Calculated properties

* chlorine-passivated Si(100)-2×1 surface with one chlorine atom on each dimer atom, etch step (*Ge)(*Si)(*SiCl)SiCl + HCl(g) → (*Si)(*SiCl)SiCl2 + *GeH (HCl breaking the Si-Ge back bond; Ge in place of one of the site's Si neighbours), 1.18 nm² cell: HSE06-D3(BJ)//r²SCAN+rVV10 with a ωB97M-V cluster correction (remark: r2SCAN+rVV10 missed its lab check on barriers) activation barrier (from the adsorbed state) 1.87 eV, transition-state energy (relative to the separated reactants) 1.73 eV, reverse barrier 1.43 eV, overall barrier (largest rise from any state to a later one) 1.87 eV
* α-cristobalite SiO₂(101) terminated by 4.9 non-geminal single silanol groups per nm², reaction O-SiH2(NEt2)* → O-SiH3* + EtN=CHMe (β-hydride elimination; following O-H* + SiH2(NEt2)2 → O-SiH2(NEt2)* + HNEt2; the grafted Si is bonded to one O of the surface), 1.63 nm² cell: HSE06-D3(BJ)//r²SCAN+rVV10 (remark: not checked against measurements; a lower path may exist) activation barrier 2.81 eV, reverse barrier (from the adsorbed products) 1.42 eV
* W(110) + 0.9 Cl nm⁻² (terrace), etch step *WOCl2 + *Cl → WOCl3(g) (the W is an adatom, and takes Cl from the terrace), 1.13 nm² cell: r²SCAN+rVV10 (remark: not checked against measurements; a higher saddle may lie on the way) activation barrier 1.14 eV, reverse barrier (from the adsorbed products) 0.16 eV
* sixfold-coordinated site on the α-AlF₃ (01-12) surface, ligand transfer F* + Hacac → acac* + HF, which hands acac to a top Al atom (originally bonded to 6 F), 1.92 nm² cell: RPBE//r²SCAN+rVV10 (remark: r2SCAN+rVV10 missed its lab check on barriers; a lower path may exist; the barrier may be largely the molecule's release from another site) activation barrier (from the adsorbed state) 2.39 eV, transition-state energy (relative to the separated reactants) 1.41 eV, reverse barrier (from the adsorbed products) 2.03 eV
* TiN(100) (clean surface), reaction MoO2Cl2 → MoO2Cl* + Cl* at a full inhibitor layer of acetylacetone (enol) (bound by Hacac → C5H7O2* + ½ H2; 3.4 per nm²), 1.78 nm² cell: r²SCAN+rVV10 (remark: not checked against measurements; the adsorbed precursor is ionized, so this holds only at about one per cell) activation barrier (from the adsorbed state) 1.22 eV
* AlN(0001), with NH2 on three in four of the top Al atoms and NH3 on the rest, reaction N-H* + Mo(C6H6)2 → N-Mo(C6H6)(C6H6·H)*, 1.00 nm² cell: optB88-vdW//r²SCAN+rVV10 (remark: r2SCAN+rVV10 missed its lab check on barriers; a lower path may exist; the polar slab has an unscreened field) activation barrier (from the adsorbed state) 3.35 eV
* H-covered Si(001)-2×1, reaction SiCl2(g) + H* → SiHCl2* (insertion in a surface bond) at a surface Ge atom next to Ge, 2.36 nm² cell: r²SCAN+rVV10 (remark: not checked against measurements) activation barrier (from the adsorbed state) 0.58 eV, transition-state energy (relative to the separated reactants) -0.05 eV, reverse barrier 2.12 eV, overall barrier (largest rise from any state to a later one) 0.58 eV
* clean copper (111) surface, reaction SiMe3(OMe) → SiMe3* + OMe* (SiMe3(OMe) = methoxytrimethylsilane), 0.88 nm² cell: rev-vdW-DF2//r²SCAN+rVV10 (remark: r2SCAN+rVV10 missed its lab check on barriers) activation barrier (from the adsorbed state) 1.42 eV, transition-state energy (relative to the separated reactants) 0.96 eV
* amorphous TiO₂ with 4.1 OH/nm², reaction OH* + Hacac → acac* + H2O (Hacac = acetylacetone (enol)), 1.46 nm² cell: rev-vdW-DF2//r²SCAN+rVV10 (remark: r2SCAN+rVV10 missed its lab check on barriers; one patch of a glass that a learned potential made) activation barrier (from the adsorbed state) 0.01 eV, transition-state energy (relative to the separated reactants) -0.95 eV
* bare a-InGaZnO₄, etch step CHF3(g) → CHF2 (on 1 O) + F (on 1 Ga) (CHF3 breaking its C-F bond), 1.16 nm² cell: r²SCAN+rVV10 (remark: not checked against measurements; a lower path may exist; one patch of a glass that a learned potential made) activation barrier (from the adsorbed state) 1.92 eV, transition-state energy (relative to the separated reactants) 1.17 eV, reverse barrier 3.15 eV
* clean (0001) face of beta-Si₃N₄, etch step CHF3(g) → CHF (on 1 N) + 2 F (each on 1 Si), with the surface's Si-N parted (CHF3 breaking its C-F bond), 1.50 nm² cell: rev-vdW-DF2//r²SCAN+rVV10 (remark: not checked against measurements; the surface is metastable, as it has a lower form) activation barrier (from the start of the path) 0.14 eV, transition-state energy (relative to the separated reactants) -0.61 eV, reverse barrier 4.77 eV
* bare Al(111), reaction RuCp2 → Ru(C5H5)* + C5H5* (dissociative adsorption), 1.10 nm² cell: r²SCAN+rVV10 (remark: this method missed its lab check on barriers; a higher saddle may lie on the way) activation barrier (from the adsorbed state) 1.23 eV, transition-state energy (relative to the separated reactants) 0.68 eV, reverse barrier 2.06 eV, overall barrier (largest rise from any state to a later one) 1.23 eV
* otherwise bare Ge(001)-(2×1), reaction BH2* → BH* + H* (decomposition of an adsorbed fragment; the group's H moves to a surface Ge atom that is bonded to its site, and its B atom bonds to a surface Ge atom that is bonded to its site) at neighbouring atoms of two dimers in one row (Ge-BH2 and Ge-H), 2.56 nm² cell: r²SCAN+rVV10 (remark: this method missed its lab check on barriers; other bonds change too; the surface rearranged as it relaxed) activation barrier (from the start of the path) 1.38 eV, reverse barrier 0.58 eV
* amorphous Si2N2O with 1.7 NH2, 3.4 OH and 3.4 NH per nm², reaction N-H* + Ge2H6 → N-GeH3* + GeH4, 1.18 nm² cell: r²SCAN+rVV10 (remark: this method missed its lab check on barriers; a higher saddle may lie on the way; an approximate top, which may be no true saddle; its edge-sharing tetrahedra may be unusually reactive; one patch of a glass that a learned potential made; the slab has a lower form) activation barrier (from the adsorbed state) 1.75 eV, transition-state energy (relative to the separated reactants) 1.28 eV
* Ru(0001) with O adatoms occupying one in four hcp hollows in a (2×2) array, reaction ZnEt2 → ZnEt* + Et* (dissociative adsorption), 1.01 nm² cell: r²SCAN+rVV10 (remark: this method missed its lab check on barriers; no saddle was found; the barrier from the intact adsorbed state is unknown) activation barrier (from the start of the path) 0.00 eV
* clean molybdenum (110) surface, reaction RuCpEt(CO)2 → C9H9O2Ru* + H* (by C-H scission; RuCpEt(CO)2 = dicarbonyl(cyclopentadienyl)(ethyl)ruthenium), 1.12 nm² cell: rev-vdW-DF2//r²SCAN+rVV10 (remark: r2SCAN+rVV10 missed its lab check on barriers) activation barrier (from the adsorbed state) 0.18 eV, transition-state energy (relative to the separated reactants) -3.68 eV